- NaPN2 in Fd-3m: PBEsol0 computed band gap 2.22 eV